Ta at the symmetric Σ17 [001] tilt grain boundary with (530) boundary plane in bcc Mo (A = 0.87 nm² per solute) was studied in r²SCAN (remark: not checked against measurements), where its surface segregation energy from a substitutional site in bulk Mo, solute at its most stable site on either fracture surface (negative if bound) equals -0.01 eV. Nb at the Mo/TiN coincidence phase boundary, (110) plane of Mo against the Ti-terminated (111) plane of TiN (solute coverage 1 atom per 0.98 nm², 14:13 coincidence cell, 0.8° rotation, TiN strained 0.2% and -2.7%) was studied in r²SCAN (remark: not checked against measurements; an idealized interface, with no sites tried inside the TiN), where its free-surface segregation energy, solute on the TiN fracture surface, referenced to a substitutional site in bulk molybdenum (negative if bound) equals 1.69 eV.